First-principles data

Q: What does r²SCAN+rVV10 give for the reaction Si-O + HBr → Si-Br + H-O of one molecule with one Si-O bond in SiO2 in the amorphous state (for one representative 1.6 Å Si–O bond, attacked Si coordinated by 4 O, leaving O by 2 Si, Si–O–Si angle 165°) (remark: a learned potential made the glass; the attacked bond doesn't fully break)?
A: The ZPE correction to the TS energy (relative to the gas-phase molecule and the empty glass) is 0.12 eV and the ZPE correction to ΔE_rxn (relative to the separated gas molecule and glass) is 0.15 eV.